First-principles data

solid Li(C12H25Si2)(tmeda) (C12H25Si2 has SMILES C[Si](C)(C)C1=C[C-]([Si](C)(C)C)CCC1), molecular crystal, space group Pna21, 4 formula units per primitive cell, an ordered model of a disordered crystal by rev-vdW-DF2 (remark: this method missed its lab check on differences between like compounds; this functional's sublimation energies depend on the pseudopotentials) -> static energy of sublimation ΔE_sub, phonons and molecular vibrations excluded 129.1 kJ mol⁻¹, sublimation enthalpy at 298 K, estimated as the static lattice energy magnitude minus 2RT 124.2 kJ mol⁻¹, ΔE (crystal → unrelaxed gas-phase molecules) 142.4 kJ mol⁻¹, energy of the gas-phase optimised molecule relative to the isolated molecule in its crystal conformation -13.3 kJ mol⁻¹
the sublimation 1/2 Al2(tBu)4(CH5N2)2(s) → AlC9H23N2(g) (CH5N2 has SMILES CN[NH-]), molecular crystal, space group P21/c, 4 formula units per primitive cell, hypothetical packing copied from the Ga analogue by r²SCAN-D4//rev-vdW-DF2 (remark: the same calculation in rev-vdW-DF2 missed its lab check on differences between like compounds) -> static energy of sublimation ΔE_sub, phonons and molecular vibrations excluded 162.0 kJ mol⁻¹, sublimation enthalpy at 298 K, estimated as the static lattice energy magnitude minus 2RT 157.1 kJ mol⁻¹
solid Hf(C5H5)2(CH6B)Cl (CH6B has SMILES [BH3-]C), molecular crystal, space group P21/c, 8 formula units per primitive cell, hypothetical packing copied from the Zr analogue by rev-vdW-DF2 (remark: this method missed its lab check on differences between like compounds; this functional's sublimation energies depend on the pseudopotentials) -> static energy of sublimation ΔE_sub, phonons and molecular vibrations excluded 118.6 kJ mol⁻¹, sublimation enthalpy at 298 K, estimated as the static lattice energy magnitude minus 2RT 113.6 kJ mol⁻¹, ΔE (crystal → unrelaxed gas-phase molecules) 122.4 kJ mol⁻¹, energy of the gas-phase optimised molecule relative to the isolated molecule in its crystal conformation -3.8 kJ mol⁻¹
solid Ni(C11H17O2)2 (C11H17O2 has SMILES C=CCCCCC(C(C)=O)=C(C)[O-]), crystal of discrete molecules packed in P2/c, 2 f.u. in the primitive cell by PBE0-D4//rev-vdW-DF2 (remark: the same calculation in rev-vdW-DF2 missed its lab check on differences between like compounds) -> static energy of sublimation ΔE_sub, phonons and molecular vibrations excluded 177.4 kJ mol⁻¹, sublimation enthalpy at 298 K, estimated as the static lattice energy magnitude minus 2RT 172.5 kJ mol⁻¹, D4 term of the sublimation energy excluding zero-point and thermal effects 180.0 kJ mol⁻¹
solid Lu(bipy)(C6H9O2)3 (C6H9O2 has SMILES CCC(=O)C=C(C)[O-]), molecular crystal, space group P21/c, Z = 4 in the primitive cell, hypothetical structure based on the Er analogue by r²SCAN+rVV10//rev-vdW-DF2 (remark: the same calculation in rev-vdW-DF2 missed its lab check on differences between like compounds) -> static energy of sublimation ΔE_sub, phonons and molecular vibrations excluded 222.2 kJ mol⁻¹, sublimation enthalpy at 298 K, estimated as the static lattice energy magnitude minus 2RT 217.2 kJ mol⁻¹
sublimation 1/2 In2(C5H9O2)2(C4H9)4(s) → InC13H27O2(g) (C5H9O2 has SMILES [O-]CC1CCCO1, C4H9 has SMILES [CH2-]C(C)C), molecular crystal (hypothetical), prototype: Al analogue, space group: P1̄, f.u. per primitive cell: 1 by rev-vdW-DF2 (remark: this method missed its lab check on differences between like compounds; this functional's sublimation energies depend on the pseudopotentials) -> static energy of sublimation ΔE_sub, phonons and molecular vibrations excluded 165.7 kJ mol⁻¹, molar sublimation enthalpy Δ_subH_m(298 K) 161.0 kJ mol⁻¹
solid Ni(C14H20Si2) (C14H20Si2 has SMILES C[Si](C)(c1ccc[cH-]1)[Si](C)(C)[c-]1cccc1), crystal of discrete molecules packed in P21/c, 8 f.u. in the primitive cell by r²SCAN+rVV10//rev-vdW-DF2 (remark: the same calculation in rev-vdW-DF2 missed its lab check on differences between like compounds) -> static energy of sublimation ΔE_sub, phonons and molecular vibrations excluded 115.0 kJ mol⁻¹, sublimation enthalpy at 298 K, estimated as the static lattice energy magnitude minus 2RT 110.0 kJ mol⁻¹
solid C8H20Sb2 (SMILES C[CH2][Sb]([CH2]C)[Sb]([CH2]C)[CH2]C), crystal of discrete molecules packed in P21/c, 4 f.u. in the primitive cell by PBE0-D4//rev-vdW-DF2 (remark: the same calculation in rev-vdW-DF2 missed its lab check on differences between like compounds; the crystal's bond lengths may be wrong, to judge by measurements; the crystal's structure is less sure, from a coarse mesh) -> static energy of sublimation ΔE_sub, phonons and molecular vibrations excluded 102.0 kJ mol⁻¹, molar sublimation enthalpy Δ_subH_m(298 K) 99.7 kJ mol⁻¹, D4 term of the sublimation energy excluding zero-point and thermal effects 102.2 kJ mol⁻¹
solid Lu(C13H28N3)(C5H5)2 (C13H28N3 has SMILES CC(C)N=C([N-]C(C)C)N(C(C)C)C(C)C), molecular crystal, space group P21/c, Z = 4 in the primitive cell, hypothetical structure based on the Y analogue by r²SCAN+rVV10//rev-vdW-DF2 (remark: the same calculation in rev-vdW-DF2 missed its lab check on differences between like compounds) -> static energy of sublimation ΔE_sub, phonons and molecular vibrations excluded 148.2 kJ mol⁻¹, sublimation enthalpy at 298 K, estimated as the static lattice energy magnitude minus 2RT 143.2 kJ mol⁻¹
solid Fe(C11H23ClGeN2)(CO)4 (C11H23ClGeN2 has SMILES CC(C)[N]1C(C(C)(C)C)=[N+](C(C)C)[Ge-]1[Cl]), molecular crystal, space group Pbca, 8 formula units per primitive cell by rev-vdW-DF2 (remark: this method missed its lab check on differences between like compounds; this functional's sublimation energies depend on the pseudopotentials) -> static energy of sublimation ΔE_sub, phonons and molecular vibrations excluded 124.8 kJ mol⁻¹, sublimation enthalpy at 298 K, estimated as the static lattice energy magnitude minus 2RT 119.8 kJ mol⁻¹, ΔE (crystal → unrelaxed gas-phase molecules) 130.4 kJ mol⁻¹, energy of the gas-phase optimised molecule relative to the isolated molecule in its crystal conformation -5.7 kJ mol⁻¹
solid Fe(C6H4N)(C5H5) (C6H4N has SMILES [N-]=C=C1C=CC=C1), molecular crystal, space group P212121, 4 formula units per primitive cell by rev-vdW-DF2 (remark: this method missed its lab check on differences between like compounds; this functional's sublimation energies depend on the pseudopotentials) -> static energy of sublimation ΔE_sub, phonons and molecular vibrations excluded 101.5 kJ mol⁻¹, molar sublimation enthalpy Δ_subH_m(298 K) 95.9 kJ mol⁻¹, ΔE (crystal → unrelaxed gas-phase molecules) 102.8 kJ mol⁻¹, energy of the gas-phase optimised molecule relative to the isolated molecule in its crystal conformation -1.3 kJ mol⁻¹
solid Lu(hmds)(C10H9)2 (C10H9 has SMILES Cc1cc2cccc[c-]2c1), molecular crystal, space group P21/c, Z = 4 in the primitive cell, hypothetical structure based on the Gd analogue by r²SCAN+rVV10//rev-vdW-DF2 (remark: the same calculation in rev-vdW-DF2 missed its lab check on differences between like compounds) -> static energy of sublimation ΔE_sub, phonons and molecular vibrations excluded 152.1 kJ mol⁻¹, sublimation enthalpy at 298 K, estimated as the static lattice energy magnitude minus 2RT 147.2 kJ mol⁻¹
Se₂Cl₂ in the solid state, crystal of discrete molecules packed in P21/c, 4 f.u. in the primitive cell by PBE0-D4//rev-vdW-DF2 (remark: the same calculation in rev-vdW-DF2 missed its lab check on differences between like compounds; the crystal's bond lengths may be wrong, to judge by measurements) -> static energy of sublimation ΔE_sub, phonons and molecular vibrations excluded 70.0 kJ mol⁻¹, molar sublimation enthalpy Δ_subH_m(298 K) 65.2 kJ mol⁻¹, D4 term of the sublimation energy excluding zero-point and thermal effects 73.4 kJ mol⁻¹
sublimation 1/2 Ir2(cod)2Cl2(s) → IrC8ClH12(g), Pbca molecular crystal, 8 f.u. per primitive cell by r²SCAN+rVV10//rev-vdW-DF2 (remark: the same calculation in rev-vdW-DF2 missed its lab check on differences between like compounds) -> static energy of sublimation ΔE_sub, phonons and molecular vibrations excluded 203.3 kJ mol⁻¹, sublimation enthalpy at 298 K, estimated as the static lattice energy magnitude minus 2RT 198.4 kJ mol⁻¹
solid C9H19BN2 (SMILES [BH3-]c1n(C(C)C)cc[n+]1C(C)C), crystal of discrete molecules packed in P21/c, 4 f.u. in the primitive cell by rev-vdW-DF2 (remark: this method missed its lab check on differences between like compounds; this functional's sublimation energies depend on the pseudopotentials) -> static energy of sublimation ΔE_sub, phonons and molecular vibrations excluded 115.8 kJ mol⁻¹, molar sublimation enthalpy Δ_subH_m(298 K) 109.4 kJ mol⁻¹, ΔE (crystal → unrelaxed gas-phase molecules) 118.6 kJ mol⁻¹, energy of the gas-phase optimised molecule relative to the isolated molecule in its crystal conformation -2.9 kJ mol⁻¹
solid Os(cod)(C7H7F) (C7H7F has SMILES Cc1ccc(F)cc1), P21/c molecular crystal, 4 f.u. per primitive unit cell, hypothetical packing using the Ru analogue as template, disorder reduced to one ordered configuration by PBE0-D4//rev-vdW-DF2 (remark: the same calculation in rev-vdW-DF2 missed its lab check on differences between like compounds) -> static energy of sublimation ΔE_sub, phonons and molecular vibrations excluded 99.5 kJ mol⁻¹, molar sublimation enthalpy Δ_subH_m(298 K) 94.2 kJ mol⁻¹, D4 term of the sublimation energy excluding zero-point and thermal effects 109.0 kJ mol⁻¹
solid V(S2CNEt2)2O, crystal of discrete molecules packed in P21/c, 4 f.u. in the primitive cell by rev-vdW-DF2 (remark: this method missed its lab check on differences between like compounds; this functional's sublimation energies depend on the pseudopotentials) -> static energy of sublimation ΔE_sub, phonons and molecular vibrations excluded 174.0 kJ mol⁻¹, sublimation enthalpy at 298 K, estimated as the static lattice energy magnitude minus 2RT 169.0 kJ mol⁻¹, ΔE (crystal → unrelaxed gas-phase molecules) 183.7 kJ mol⁻¹, energy of the gas-phase optimised molecule relative to the isolated molecule in its crystal conformation -9.8 kJ mol⁻¹
the sublimation Ag4(C6H14PSSe)4(s) → Ag4(C6H14PSSe)4(g) (C6H14PSSe has SMILES CC(C)P(=S)([Se-])C(C)C), molecular crystal, space group P21/c, 4 formula units per primitive cell, an ordered model of a disordered crystal by r²SCAN-D4//rev-vdW-DF2 (remark: the same calculation in rev-vdW-DF2 missed its lab check on differences between like compounds) -> static energy of sublimation ΔE_sub, phonons and molecular vibrations excluded 224.3 kJ mol⁻¹, sublimation enthalpy at 298 K, estimated as the static lattice energy magnitude minus 2RT 219.3 kJ mol⁻¹, D4 term of the sublimation energy excluding zero-point and thermal effects 164.1 kJ mol⁻¹
solid Sn(C8H16NS2)2(C6H5)2 (C8H16NS2 has SMILES CCCCCCN(C)C(=S)[S-], C6H5 has SMILES [c-]1ccccc1), crystal of discrete molecules packed in C2/c, 6 f.u. in the primitive cell by rev-vdW-DF2 (remark: this method missed its lab check on differences between like compounds; this functional's sublimation energies depend on the pseudopotentials) -> static energy of sublimation ΔE_sub, phonons and molecular vibrations excluded 231.6 kJ mol⁻¹, sublimation enthalpy at 298 K, estimated as the static lattice energy magnitude minus 2RT 226.6 kJ mol⁻¹, ΔE (crystal → unrelaxed gas-phase molecules) 264.2 kJ mol⁻¹, energy of the gas-phase optimised molecule relative to the isolated molecule in its crystal conformation -32.6 kJ mol⁻¹